{"formula": "ZrSi2 (zirconium disilicide)", "sg": "Cmcm", "case": "C49 structure, axes c < a < b", "xc": "r²SCAN", "Bader charge of Zr on the site beside 10 Si [e]": 1.40, "net Bader atomic charge of Si, site with 4 Si plus 4 Zr nearest neighbors [e]": -0.55, "net Bader atomic charge of Si, site with 2 Si plus 6 Zr nearest neighbors [e]": -0.85}
{"formula": "aqueous cleavage of the Hf-O bond of Hf(OH)3-OTi(OH)3 (a cluster model of doped or mixed HfO2) by F⁻", "case": "3 added explicit waters, c(etchant) = 1 mol/L, via initial addition of the new group to the metal", "xc": "ωB97M-V/SMD//B3LYP-D4", "remark": "this method missed its lab check; the metal has fewer neighbors than in many solids, so may react far more easily than its film; the metal may hold too few waters; ωB97M-V's barriers on metals are below measured ones; forms with a further bridge, which can be much lower, were left out", "log10(k_Eyring/s⁻¹) per bond at 25 °C with 1 mol/L etchant": 2.2}
{"formula": "α-cristobalite SiO2(101) slab with 4.9 single Si–OH groups per square nanometer of surface", "case": "reaction O-H* + SiH3Cl → O-SiH3* + HCl (first ligand exchange), simulation cell of area 1.63 nm²", "xc": "HSE06-D3(BJ)//r2SCAN+rVV10 with a CCSD(T) cluster correction", "remark": "not checked against measurements", "pre-reaction adsorption energy (negative = energetically favorable) [eV]": -0.41, "ΔE_rxn (separated reactants → separated products) [eV]": -0.18, "reaction energy from isolated reactants to adsorbed products (before desorption) [eV]": -0.44, "volatile by-product desorption energy [eV]": 0.26}
{"formula": "Si (elemental silicon)", "sg": "Fd-3m", "case": "Hf_i at the core of the undissociated 60° dislocation, Burgers vector 1/2⟨110⟩, line along ⟨110⟩, glide plane (111), core structure: glide set, with a 5/7 ring and its core atoms paired along the line, one defect per 15.4 Å of line", "xc": "r²SCAN", "remark": "this method missed its lab check", "Eb to the dislocation (q = 0, Eb > 0 attractive) [eV]": 1.70}
{"formula": "β-Si3N4(0001) surface with 6.0 OH and 6.0 NH groups per nm²", "case": "Al atom (bonded to 3 C, and to O of the surface) of intact adsorbed AlMe3, adsorbed at an areal density of 0.67/nm²", "xc": "r2SCAN ΔSCF on r2SCAN+rVV10 geometries", "remark": "its lab check passed, but had no case like this; the surface is metastable, as it has a lower form; its calibration, in a metal, may not carry over", "Al 2p3/2 BE (vs. E_vac of the adsorbate-free surface, one-point calibration to experiment) [eV]": 77.89}
{"formula": "amorphous In-Ga-Zn oxide (In:Ga:Zn = 5:1:6)", "case": "In atom (bonded to 6 O; 2.90 Å from the defect) at interstitial H (charge +1; as a hydroxyl; nearest metals Ga at 2.6 Å, In at 2.7 Å, In at 2.8 Å, In at 2.9 Å and Zn at 3.3 Å)", "xc": "LAK on r2SCAN geometries", "remark": "such values missed their lab check, which had only other elements; a learned potential made the glass", "C_Q(¹¹⁵In) [MHz]": -299}
{"formula": "clean rutile TiO2 (110) surface", "case": "ordered monolayer of the carboxylic acid C11H5F17O2 (R-COOH → RCOO* + H*, R = 1H,1H,2H,2H-perfluorodecyl, H* on a surface anion), 1-molecule cell, 2.61 molecules/nm²", "xc": "optB88-vdW on rev-vdW-DF2 geometries", "remark": "not checked against measurements; sensitive to the slab's thickness", "reaction energy per molecule relative to the uncoated surface and gas-phase molecules (negative = favorable) [eV]": -3.01}
{"formula": "amorphous In-Ga oxide (In:Ga = 3:1)", "case": "In atom (bonded to 6 O at 2.09 to 2.25 Å) (the lower in coupling of 2 such), defect-free, quenched sample 6", "xc": "LAK on r2SCAN geometries", "remark": "such values missed their lab check, which had only other elements; a learned potential made the glass", "C_Q(¹¹⁵In) [MHz]": -109}
{"formula": "quartz-type germanium(IV) oxide", "case": "nearest-neighbor F_{O}–Al_{Ge} pair, charge 0, atom: F with 1 Ge at 1.82 Å and 1 Al at 1.87 Å, part of the defect", "xc": "r²SCAN", "ground-state Bader charge of F [e]": -0.80}
{"formula": "(0001) face of wurtzite-structure ZnO after hydroxylation, carrying 5.6 OH bridges per nm²", "case": "C atom (in C3H7O; bonded to 3 H and C; one of 2 alike) of reacted iPrOH (split into C3H7O (on Zn) and H (on O)), adsorbed at an areal density of 0.92/nm²", "xc": "r2SCAN on r2SCAN+rVV10 geometries", "remark": "the slab has an unscreened polarization field; other products may be lower", "ground-state Bader charge of C [e]": 0.00, "Bader charge of C with the core hole (hole charge included) [e]": -1.09, "screening electrons gained by the adsorbate with the core hole (Bader count, which overstates charge transfer)": 0.13, "peak-to-peak variation of the initial-state carbon 1s shift among like atoms [eV]": 0.08}
{"formula": "amorphous InGaZnO4 with 6.9 OH per nm²", "case": "C atom (in C2H6AlO; bonded to 2 H, C and Al) of the adsorbed product of the step O-AlEt2* + H2O → O-AlEt(OH)* + C2H6 (earlier: AlEt3 monomer binds at O-H and loses Et as C2H6), coverage 0.86 per nm²", "xc": "r2SCAN ΔSCF on r2SCAN+rVV10 geometries", "remark": "its lab check passed, but had no case like this; one small patch, and a learned potential made the glass; the surface is metastable, as it has a lower form; the product may have lower forms", "C 1s BE (vs. E_vac of the adsorbate-free surface, one-point calibration to experiment) [eV]": 287.82}
{"formula": "Zn_5 cluster on the clean RuAl(110) surface", "case": "before reaction with the surface", "xc": "RPBE", "remark": "the same calculation in r2SCAN+rVV10 missed its lab check", "ΔE(upright or heaped − flat-lying) [eV]": 1.18}
{"formula": "NiSi (nickel monosilicide)", "sg": "Pnma", "case": "MnP structure with b < a < c, strained uniaxially along the (010) normal, no lateral cell relaxation", "xc": "r²SCAN", "remark": "not well converged with the k-mesh, so an early peak may not be real; past the first instability in r2SCAN", "true tensile stress at 33% strain [GPa]": 36.9, "true tensile stress at 33.8% strain [GPa]": 37.0, "true tensile stress at 34.5% strain [GPa]": 37.0, "true tensile stress at 36% strain [GPa]": 36.7, "true tensile stress at 36.8% strain [GPa]": 36.4, "true tensile stress at 37.1% strain [GPa]": 36.3}
{"formula": "amorphous 10:1:1 indium-gallium-zinc oxide", "case": "O atom (bonded to 3 In and 1 Ga; to 3 In without the defect; 3.52 Å from the defect) at interstitial H (charge +1; as a hydroxyl; nearest metals Ga at 2.4 Å, In at 2.6 Å, In at 2.8 Å, In at 2.9 Å and Zn at 3.2 Å)", "xc": "LAK on r2SCAN geometries", "remark": "such values missed their lab check; a learned potential made the glass; includes a lasting rearrangement of the glass", "¹⁷O quadrupole coupling constant (C_Q) [MHz]": -1.99}
{"formula": "prereaction complex for gas-phase formation of Co(SiH2Cl)Cl3 from CoCl2 and SiH2Cl2 by oxidative addition (OA)", "case": "spin multiplicity 4", "xc": "ωB97X-D3(BJ)", "entropy minus the summed entropies of the isolated reactants, all at 1 bar and 298 K [J/(mol K)]": -133.5, "Σq_Hirshfeld (atoms of reactant 1) [e]": -0.16, "excess of spin-up over spin-down electrons on the first reactant's atoms": 2.94}
{"formula": "amorphous Ga-Zn oxide (Ga:Zn = 1:5)", "case": "Zn atom (with a share of the trapped electrons; neighbours O at 1.99, 2.00 and 2.19 Å; nearest metal Ga at 2.44 Å; 1.75 Å from the defect) at an O vacancy (charge 0; the missing O was bonded to 1 Ga and 3 Zn; nearest metals Ga at 1.6 Å, Zn at 1.7 Å, Zn at 2.6 Å, Zn at 2.8 Å and Ga at 3.2 Å)", "xc": "LAK ΔSCF on r2SCAN geometries", "remark": "not checked against measurements; a learned potential made the glass", "ΔBE(Zn 2p) relative to the Zn mean in the defect-free film [eV]": 0.06}
{"formula": "reaction Al(hfac)(CH3)* → Al(hfac)* + CH3* on Al/Cu-terminated η2-CuAl(001) (axes b < c < a)", "case": "hfac: hexafluoroacetylacetonate", "xc": "optB88-vdW//rev-vdW-DF2", "remark": "this method puts whole depositions too far uphill", "ΔE of reaction with adsorbates at infinite separation [eV]": 0.64}
{"formula": "HBr on AlN(10-10) with NH2 on all top Al sites and H on all top N sites, one per site", "case": "coverage 1.08 per nm², reacted: split into Br (unbound) and H (on N), 1 Br-H bond opened", "xc": "ωB97M-V//r2SCAN+rVV10", "remark": "not checked against measurements; other products may be lower", "adsorption energy with surface reaction, referenced to the gas-phase molecule (exothermic negative) [eV]": -1.59}
{"formula": "4H-carborundum", "case": "Mo_{i}, 4H polytype, charge +2, spin 1, about Cs symmetry, nucleus: Mo with 6 C at 2.13 to 2.30 Å and 6 Si at 2.20 to 2.57 Å, part of the defect and with the most spin", "xc": "DD-PBE0 on HSE06 geometries", "remark": "not checked against measurements; the ground state is unsure", "⁹⁵Mo quadrupolar coupling constant CQ [MHz]": -3.44}
{"formula": "GaAl3P4", "sg": "P-43m", "case": "Cr_{i}, chemically ordered alloy", "xc": "r2SCAN with HSE06 band edges", "remark": "a lower state may be missing; less sure for a partly filled d or f shell; a charge may not be stable", "(+2/+1) double donor level above the valence band [eV]": 0.22, "(+2/+1) double donor level below the conduction band [eV]": 2.08}
{"formula": "amorphous 2:1:3 indium-gallium-zinc oxide", "case": "H atom (of a hydroxyl; nearest O at 0.984 and 1.91 Å; its O has Zn at 2.10 Å (which has 4 O), In at 2.24 Å (6 O), In at 2.30 Å (6 O)) at interstitial H (charge +1; as a hydroxyl; nearest metals Zn at 2.4 Å, Zn at 2.4 Å, In at 2.5 Å, In at 2.6 Å and In at 2.7 Å)", "xc": "r²SCAN", "remark": "such values missed their lab check, which had only other elements; a learned potential made the glass", "²H quadrupole coupling C_Q (eQV_zz/h) [MHz]": 0.239, "EFG asymmetry parameter η": 0.07}
{"formula": "amorphous Ga-Zn-O with Ga:Zn = 1:1", "case": "13 O atoms (those within 4 Å of the defect) at an O vacancy holding one H (charge +1; as H on metal; the missing O was bonded to 1 Ga and 2 Zn; nearest metals Zn at 2.0 Å, Ga at 2.1 Å, Zn at 2.3 Å, Ga at 2.9 Å and Ga at 3.2 Å)", "xc": "r²SCAN", "remark": "not checked against measurements; a learned potential made the glass; without the cell's charged background, about 0.2 eV higher per unit of positive charge", "initial-state ⟨EB(defect) − EB(no defect)⟩ for the O 1s level of the same atoms [eV]": 0.25}
{"formula": "silver substituted for titanium at the (113) twin boundary in C54-structured TiSi2", "case": "1 solute atom per 0.72 nm², axes chosen with a < b < c", "xc": "r²SCAN", "remark": "not checked against measurements", "E_seg at the most stable segregation site, relative to a substitutional site in bulk TiSi2 (negative if bound) [eV]": -1.60}
{"formula": "Co (cobalt metal)", "sg": "P6_3/mmc", "case": "freestanding 0.79-nm-thick (0001)-oriented thin film, thickness: 4 atomic layers, adsorbate: N (ordered, top side only), coverage: 9.6 atoms/nm²", "xc": "r2SCAN on rescaled PBEsol geometries", "remark": "not checked against measurements", "adsorption energy per N atom relative to ½ N2 (negative = bound, no ZPE) [eV]": 0.32}
{"formula": "Os (osmium)", "sg": "P6_3/mmc", "case": "substitutional Rh solute on the Os site at the (0001) deformation fault (I2)", "xc": "PBEsol on r2SCAN geometries", "remark": "not checked against measurements", "segregation energy at the site closest to the fault plane (negative = bound) [eV]": -0.223}
{"formula": "hexagonal gallium mononitride", "case": "nearest-neighbor Sc_{Ga}–Mg_{Ga} pair, q = -1", "xc": "r²SCAN", "2-atom average of the Ga net atomic charge (Bader) at 4.0 Å from the defect center [e]": 1.60, "2-atom average of the Ga net atomic charge (Bader) at 4.2 Å from the defect center [e]": 1.61, "Bader effective charge of an individual N atom at a distance of 4.6 Å from the defect center [e]": -1.63, "2-atom average of the Ga net atomic charge (Bader) at 4.6 Å from the defect center [e]": 1.61}
{"formula": "Nb (columbium)", "sg": "Im-3m", "case": "freestanding 0.7-nm-thick (110)-oriented thin film, thickness: 3 atomic layers, adsorbate: F (ordered, top side only), coverage: 6.4 atoms/nm²", "xc": "RPBE on rescaled r2SCAN geometries", "remark": "this method missed its lab check on elements' work functions", "(Φ_top + Φ_bottom)/2 [eV]": 4.27}
{"formula": "Ir in place of one W atom 1.5 Å below the W(100) surface", "xc": "rev-vdW-DF2", "remark": "this method missed its lab check on pure metals", "energy to replace one tungsten atom with iridium using the elemental solids as reservoirs [eV]": 0.36, "energy of segregation from the corresponding site 4.6 Å deep to this site (negative if favorable) [eV]": -0.11}
{"formula": "PtSSe (S-Pt-Se from the top) on GaS in the AbbA BaC stacking", "case": "stacking order: bottom → top, anions: uppercase, in-plane lattices: strained to match", "xc": "optB86b-vdW", "remark": "not checked against measurements", "potential step (top vacuum minus bottom vacuum) [mV]": -783.4, "interlayer shear phonon frequency with the layers treated as rigid [cm⁻¹]": 14.5, "interlayer breathing mode of rigid layers [cm⁻¹]": 28.8}
{"formula": "a free-standing (011) film of 8 cation layers cut from polar orthorhombic (Pca21) Hf0.5Zr0.5O2", "case": "polar axis c, Hf and Zr in alternate planes, with 2 × (O replaced by 2 F) on each face per 37 Å² cell", "xc": "r2SCAN+rVV10", "remark": "not checked against measurements; the bare film is only metastable", "ionisation energy change ΔIE from the bare film (bulk band-edge reference, two-face average) [eV]": 3.39}
{"formula": "Mo (molybdenum)", "sg": "Im-3m", "case": "interstitial-substitutional H-S pair (S on the Mo site), pair at 2.95 Å in a cell of 108 lattice sites, no bridging host atoms, 4 Mo in the first shell of H", "xc": "PBEsol on rescaled r2SCAN geometries", "remark": "not checked against measurements", "binding energy of the complex (positive if association is favoured) [eV]": 0.202}
{"formula": "BaSnO3 (barium metastannate)", "sg": "Pm-3m", "case": "mode I cleavage on (100), cubic perovskite structure, cleaved across a 2.07 Å interlayer gap, exposing an Ba,O layer on one surface and an Sn,O layer on the opposite surface", "xc": "HSE06 on r2SCAN geometries", "remark": "not checked against measurements; may depend on the slab's thickness", "relaxed cleavage energy (sum over both faces, 1×1 cell) [J m-2]": 2.24}